Calculated properties

At the hybrid DFT (HSE06) level, a complex of Y replacing Al and an Al monovacancy (YAl–VAl) in AlN (net spin 1 μB at charge -2 and 0 μB at charge -3, in a metastable form at charge -2) (remark: such values missed their lab check) shows an emission FWHM at 0 K for electron capture in charge state -2 of 0.50 eV.